{"compound": "MoO2Cl2* dissociation to MoOCl2* + O* on CO/Mo(321) with 7.2 CO species/nm²", "system": "supercell area of 1.11 nm²", "method": "optB88-vdW//rev-vdW-DF2", "remark": "the same calculation in rev-vdW-DF2 missed its lab check on clean surfaces' barriers; the layer rearranges into a higher form than its reference, and a lower one may exist", "saddle-point energy with respect to the gaseous reactant [eV]": -4.07, "transition-state energy relative to that on the clean surface, both referenced to the gas phase [eV]": 1.74}
{"compound": "reaction Co(iPr-amd)2* → Co(CH3CH(CH3)NC(CH3)NC(CH3)CH3)(iPr-amd)* + H* on Co/Si-terminated CoSi(100) precovered with 10.2 H per nm²", "system": "1.56 nm² cell, iPr-amd: N,N'-diisopropylacetamidinate", "method": "rev-vdW-DF2", "remark": "this method missed its lab check on clean surfaces' barriers; the barrier may be far too high, as the path may not begin at the reactant's lowest pose", "saddle-point energy with respect to the gaseous reactant [eV]": -1.46, "transition-state energy relative to that on the clean surface, both referenced to the gas phase [eV]": 2.11}
{"compound": "reaction Ru(Me-amd)2(CO)2* → Ru(Me-amd)(CO)2* + Me-amd* on Ru(0001) precovered with 7.5 O per nm²", "system": "1.59 nm² cell, Me-amd: N,N'-dimethylacetamidinate", "method": "RPBE//rev-vdW-DF2", "remark": "the barrier may be far too high, as the path may not begin at the reactant's lowest pose", "saddle-point energy with respect to the gaseous reactant [eV]": 1.95}
{"compound": "RhCl(PF3)2* → RhCl(PF3)* + PF3* on CH3-precovered Rh(111) (6.4 CH3/nm²)", "system": "supercell area of 1.57 nm²", "method": "rev-vdW-DF2", "remark": "this method missed its lab check on clean surfaces' barriers; the barrier may be too high, as the path starts above the reactants' lowest state; any barrier to entering the layer is left out", "saddle-point energy with respect to the gaseous reactant [eV]": -1.97}
{"compound": "reaction chd* → cyclo[CH2CHCHCHCHCH]* + H* on Ir(111) precovered with 2.5 Me-amd per nm²", "system": "1.61 nm² cell, Me-amd: N,N'-dimethylacetamidinate, chd: 1,3-cyclohexadiene", "method": "optB88-vdW//rev-vdW-DF2", "remark": "the same calculation in rev-vdW-DF2 missed its lab check on clean surfaces' barriers; any barrier to entering the layer is left out", "saddle-point energy with respect to the gaseous reactant [eV]": -0.71}
{"compound": "reaction Ni(iPr-dad)2* → Ni(CH3CH(CH3)NCHCHNC(CH3)CH3)(iPr-dad)* + H* on Al/Ni-terminated NiAl(110) precovered with 4.9 C2H5 per nm²", "system": "1.64 nm² cell, iPr-dad: 1,4-diisopropyl-1,4-diazabutadiene", "method": "RPBE//rev-vdW-DF2", "remark": "the barrier may be too high, as the path starts above the reactants' lowest state", "saddle-point energy with respect to the gaseous reactant [eV]": 3.37, "transition-state energy relative to that on the clean surface, both referenced to the gas phase [eV]": 1.94}
{"compound": "reaction Si2Cl6* → 2 SiCl3* on Si-terminated NbSi2(10-12) precovered with 5.2 I per nm²", "system": "supercell area of 1.53 nm²", "method": "RPBE//rev-vdW-DF2", "remark": "only an estimate, as no saddle converged", "saddle-point energy with respect to the gaseous reactant [eV]": 2.75}
{"compound": "reaction Ti(CH3)2Cp2* → Ti(CH2)(CH3)Cp2* + H* on Si-terminated C54-TiSi2(111) precovered with 2.8 (Cp) per nm²", "system": "supercell area of 1.82 nm²", "method": "RPBE//rev-vdW-DF2", "remark": "the layer rearranges into a higher form than its reference, and a lower one may exist; any barrier to entering the layer is left out", "saddle-point energy with respect to the gaseous reactant [eV]": 2.49}